Simulation summary

the H-decorated V_O near the interface between the (100) face of orthorhombic HfO2 and amorphous SiO2 (0.3 Å deep in the o-phase HfO2, relative to interface 1) was studied in r2SCAN (remark: one site in one model; a metastable level in HSE06; the passivant doesn't stay bonded at the defect; its depth differs with its charge; the same calculation in HSE06 missed its lab check), where its position of the +3/+2 level above the valence-band top of orthorhombic HfO2 equals 4.19 eV, its position of the +2/+1 level above the valence-band top of orthorhombic HfO2 equals 0.96 eV and its position of the +1/0 level above the valence-band top of orthorhombic HfO2 equals 4.12 eV.